First-principles data

At the r2SCAN+rVV10 level, NiTa2Se6 in C2/m, no. 12 shows an average Ta-site bond length (7 nearest neighbors) of 2.627 Å.
At the DFT (r2SCAN) level, HfTa3Si2Ge2 in Pm, no. 6 shows an average Ta-site bond length (7 nearest neighbors) of 2.691 Å.